compound  space group  method  bulk elastic modulus [GPa]
rhombohedral La5Sb4S  R-3m  r2SCAN meta-GGA  59